Simulation summary

At the r²SCAN ΔSCF on r²SCAN+rVV10 geometries level, a surface Ir atom (bonded to 9 Ir, and to Cl and Mo of the adsorbate; 0.1 Å above the adsorbate-free surface's top heavy atom) beside the adsorbed product of the step MoCl4* → MoCl3* + Cl* (earlier: MoCl5 dissociates at its bond to Cl) on adsorbate-free Ir (111) facet (at a coverage of 0.98/nm²) (remark: its lab check passed, but had no case like this; the product may have lower forms) shows an EB(Ir 4f7/2) (EF = 0, calibrated to one experimental line) of 60.60 eV, a XPS chemical shift of Ir 4f7/2 from the substrate component of -0.21 eV, an Ir 4f7/2 BE shift from the substrate line (initial-state part only) of -0.24 eV and a screening component of the substrate-referenced iridium 4f7/2 binding-energy shift of 0.03 eV.